When Pt3O8 [R-3] (+2% biaxial strain in the (0001) plane, other dimensions held) is calculated with revTPSS, the density of states N(E) averaged over approximately E$_{F}$ ± 0.4 eV is 0.663 states/eV per atom.
When Zr2NbMoS8 [Imm2] is calculated with r2SCAN+D3(BJ)-ATM, the density of states N(E) averaged over approximately E$_{F}$ ± 0.4 eV is 0.282 states/eV per atom.
When Sn$_{5}$S$_{6}$Te$_{4}$ [P3m1, trigonal] (biaxial ε$_{∥}$ = -1.6%, (0001) plane) is calculated with HSE06+D3(BJ), the density of states N(E) averaged over approximately E$_{F}$ ± 0.4 eV is 0.206 states/eV per atom.
We ran TM on Ga2SbP2As [Pmm2] (on the lattice of Ga2AlP2As) and found that its density of states N(E) averaged over approximately E$_{F}$ ± 0.4 eV is 0.454 states/eV per atom.
We ran LDA on In$_{5}$BN$_{5}$P [Cm, monoclinic] and found that its density of states N(E) averaged over approximately E$_{F}$ ± 0.4 eV is 0.039 states/eV per atom.
When Sc$_{8}$Fe$_{3}$RuPd$_{4}$ [I4/mmm, tetragonal] is calculated with PBEsol, the density of states N(E) averaged over approximately E$_{F}$ ± 0.4 eV is 0.464 states/eV per atom.
We ran MS-B86bl on Hf$_{3}$W$_{2}$Se$_{9}$Te [P3m1, trigonal] and found that its density of states N(E) averaged over approximately E$_{F}$ ± 0.4 eV is 0.267 states/eV per atom.
We ran HSE06 on Hf$_{4}$CoGa [P4/mcc, tetragonal] and found that its density of states N(E) averaged over approximately E$_{F}$ ± 0.4 eV is 0.842 states/eV per atom.
We ran optB88-vdW on Zr$_{10}$MoW [P$\bar{1}$, triclinic] and found that its density of states N(E) averaged over approximately E$_{F}$ ± 0.4 eV is 1.353 states/eV per atom.
We ran HSE06 on U$_{2}$RuGa$_{8}$ [P4/mmm, tetragonal] (ε = +2.4% along [001], all other strain components zero) (remark: not the ground state) and found that its density of states N(E) averaged over approximately E$_{F}$ ± 0.4 eV is 0.317 states/eV per atom and its spin polarisation in the vicinity of the Fermi level is -4.17 %.
When Sc6SnTe4S [C2/m] is calculated with PBEsol, the density of states N(E) averaged over approximately E$_{F}$ ± 0.4 eV is 0.530 states/eV per atom, the arithmetic mean of the Voigt and Reuss shear moduli is 37.41 GPa, the VRH-averaged elastic modulus E is 95.54 GPa, the Hill-averaged Poisson ratio is 0.277, the polycrystalline P-wave velocity is 4.668 km/s and the transverse elastic wave velocity in the polycrystal is 2.593 km/s.
When NaLi$_{5}$Se$_{6}$ [R32, rhombohedral] is calculated with r2SCAN, the density of states N(E) averaged over approximately E$_{F}$ ± 0.4 eV is 0.319 states/eV per atom.
We ran WC on NaRuO$_{3}$ [R$\bar{3}$c, rhombohedral] (remark: not the ground state) and found that its density of states N(E) averaged over approximately E$_{F}$ ± 0.4 eV is 0.725 states/eV per atom, its spin polarisation in the vicinity of the Fermi level is 6.78 % and its maximum site-projected spin moment is 0.380 μ_B.
When C$_{8}$H$_{6}$N$_{2}$O$_{2}$Te$_{4}$ [P$\bar{1}$, triclinic] (at 2 GPa) is calculated with r2SCAN, the density of states N(E) averaged over approximately E$_{F}$ ± 0.4 eV is 0.062 states/eV per atom.
We ran r2SCAN on Y$_{8}$GaSb$_{3}$Te$_{4}$ [R$\bar{3}$m, rhombohedral] and found that its density of states N(E) averaged over approximately E$_{F}$ ± 0.4 eV is 0.294 states/eV per atom.
When SnTe$_{2}$ (tin ditelluride) [Pa$\bar{3}$, cubic] (biaxial ε$_{∥}$ = +1.5%, (111) plane) is calculated with BLYP (remark: doubtful), the density of states N(E) averaged over approximately E$_{F}$ ± 0.4 eV is 0.509 states/eV per atom.